1. clean (110) surface of tungsten in comparison with amorphous HfO₂ bearing 6.7 OH per square nanometer, initial uptake of tetrakis(dimethylamido)hafnium after the inhibitor iodoethane (100 Pa; a layer with a one-molecule gap in each cell wherever it stays), 10 Pa precursor partial pressure: transition-state theory on optB88-vdW//r²SCAN+rVV10 (no better than guessing on published processes) (remark: r2SCAN+rVV10 missed its lab check on sticking probabilities; first steps on ideal surfaces, not a film's selectivity; one patch of a glass that a learned potential made; this approach missed its lab check on selectivity; uptake on HfO2 may be too low; uptake on W(110) may be too high) log10 of the uptake rate on W(110) over that on HfO2 (150 °C) -8.6, log10 of the uptake rate on W(110) over that on HfO2 (250 °C) -9.0